DFT results

Within DFT (r2SCAN), Si on an interstitial site at the Frank sessile partial dislocation of interstitial type in elemental silicon (Si) (space group Fd-3m) (Burgers vector 1/3⟨111⟩, line along ⟨110⟩, fault plane (111), core structure: 5/7 ring, with every atom fourfold, one defect per 15.4 Å of line) (remark: this method missed its lab check) is found to have a binding energy to the dislocation (positive if they attract, Fermi level at mid-gap, charge 0 at the core and +2 in the bulk) of 2.80 eV and a binding energy to the dislocation (positive if they attract, charge 0) of 2.91 eV.